We ran r2SCAN+SOC on CaScAu<sub>2</sub>Ga<sub>2</sub> in P-3m1 (P = 8 GPa) and found that its density of states within about 0.2 eV of the Fermi energy is 0.363 states/eV per atom.
We ran rMS-RPBEl on Sn2SSeTe2 in P3m1 and found that its density of states within about 0.2 eV of the Fermi energy is 0.379 states/eV per atom.
When AgCu<sub>5</sub> in P4/mmm (under uniaxial strain of +0.75% in the [110] direction) is calculated with DFT (PBEsol), the density of states within about 0.2 eV of the Fermi energy is 0.301 states/eV per atom, the E(ε) − E(0) is 0.162 meV per atom and the applied uniaxial stress (σ > 0 for tension) is 0.714 GPa.
We ran DFT-LDA on PtZn3 in Pmm2 and found that its density of states within about 0.2 eV of the Fermi energy is 0.305 states/eV per atom, its average Fermi velocity is 8.802 10⁵ m/s, its Voigt–Reuss–Hill shear modulus is 67.32 GPa, its aggregate Young's modulus Y (VRH) is 180.6 GPa, its Poisson's ratio (Hill) is 0.341 and its longitudinal sound speed in the polycrystalline material is 4.766 km s⁻¹.
When BaSrCuAg in F-43m (on the lattice of BaSrPdAg) is calculated with MS-PBEl, the density of states within about 0.2 eV of the Fermi energy is 0.764 states/eV per atom and the average Fermi velocity is 4.907 10⁵ m/s.
When WAl in P-6m2 is calculated with optB88-vdW, the density of states within about 0.2 eV of the Fermi energy is 0.603 states/eV per atom and the average Fermi velocity is 6.471 10⁵ m/s.
When TiZr<sub>2</sub>Zn<sub>3</sub> in P4/mmm is calculated with SOGGA, the density of states within about 0.2 eV of the Fermi energy is 0.318 states/eV per atom.
When NbPt<sub>2</sub> in Immm is calculated with DFT-LDA, the density of states within about 0.2 eV of the Fermi energy is 0.527 states/eV per atom and the average Fermi velocity is 6.360 10⁵ m/s.
When Cu4Mg2PtRu in I4/mmm, tetragonal is calculated with DFT-LDA, the density of states within about 0.2 eV of the Fermi energy is 0.568 states/eV per atom and the largest on-site spin moment is 0.000 μ_B.
When SnPb<sub>5</sub>Si<sub>2</sub> in I-4 is calculated with rev-vdW-DF2, the density of states within about 0.2 eV of the Fermi energy is 0.188 states/eV per atom.
When Sc<sub>3</sub>AlO in Pmmm is calculated with rev-vdW-DF2, the density of states within about 0.2 eV of the Fermi energy is 0.601 states/eV per atom.
We ran r2SCAN+rVV10 on Co<sub>3</sub>PtN in Pm-3m ((001) plane strained biaxially by +2%, remaining dimensions unchanged) and found that its density of states within about 0.2 eV of the Fermi energy is 0.756 states/eV per atom, its electron spin polarization in an energy window around E<sub>F</sub> is -78.82 % and its largest on-site spin moment is 1.833 μ_B.
We ran HSE06 hybrid DFT on niobium subnitride in Pnnm and found that its density of states within about 0.2 eV of the Fermi energy is 0.387 states/eV per atom.
When YCuNiB<sub>2</sub>C in I-4m2 is calculated with LAK, the density of states within about 0.2 eV of the Fermi energy is 0.457 states/eV per atom.
When GeSi<sub>8</sub>C in R3m (P = 16 GPa) is calculated with DFT-LDA, the density of states within about 0.2 eV of the Fermi energy is 0.104 states/eV per atom.
When NbWSeTe<sub>3</sub> in P3m1 is calculated with PBEsol+SOC, the density of states within about 0.2 eV of the Fermi energy is 0.591 states/eV per atom.
When VCoGe in P63/mmc (-0.8% biaxial strain in the (0001) plane) is calculated with r2SCAN meta-GGA (remark: doubtful: the average over energy may be far from the value at the Fermi level itself, and can even change the other way), the density of states within about 0.2 eV of the Fermi energy is 0.986 states/eV per atom.
When Y<sub>2</sub>ZrN<sub>2</sub> in R-3m is calculated with DFT-LDA, the density of states within about 0.2 eV of the Fermi energy is 0.470 states/eV per atom.
When AgAl<sub>4</sub> in R-3m is calculated with HSE06 hybrid DFT, the density of states within about 0.2 eV of the Fermi energy is 0.254 states/eV per atom.
When W<sub>2</sub>RuPt in P4/mmm is calculated with SOGGA (remark: doubtful), the density of states within about 0.2 eV of the Fermi energy is 0.468 states/eV per atom.
We ran DFT (PBEsol) on Zr<sub>4</sub>Si<sub>2</sub>CN in P-3m1 (ε<sub>biax</sub> = -2.25% in the (0001) plane) and found that its density of states within about 0.2 eV of the Fermi energy is 0.337 states/eV per atom, its E(ε) − E(0) is 13.53 meV per atom and its mean in-plane normal stress in the tension-positive convention is -6.428 GPa.
When C11b Ti<sub>2</sub>Pd (ε<sub>biax</sub> = -0.75% in the (110) plane) is calculated with HSE06 hybrid DFT, the density of states within about 0.2 eV of the Fermi energy is 0.455 states/eV per atom, the average Fermi velocity is 5.768 10⁵ m/s, the E(ε) − E(0) is 1.549 meV per atom and the mean in-plane normal stress in the tension-positive convention is -2.038 GPa.
When TaReS<sub>3</sub>Te in P3m1 is calculated with rVV10 (remark: doubtful), the density of states within about 0.2 eV of the Fermi energy is 0.827 states/eV per atom.
When LaInSiSn in Pmmm (keeping the LaInGaSn lattice) is calculated with r2SCAN+SOC, the density of states within about 0.2 eV of the Fermi energy is 0.483 states/eV per atom.